Computed values

BiHgO₂Br [C2/c] (temperature: 300, doping: 18) was studied in a constant relaxation time in r2SCAN with spin-orbit coupling, where its Seebeck coefficient at 300 K and an electron concentration of 10¹⁸ cm⁻³ in the constant relaxation time approximation equals -399 μV K⁻¹ and its Seebeck coefficient at 300 K and a hole concentration of 10¹⁸ cm⁻³ in the constant relaxation time approximation equals 617 μV K⁻¹.